Computed values

RuAl2Sn4 (space group C2) was studied in DFT (r2SCAN), where its volume equals 26.0 Å³/atom.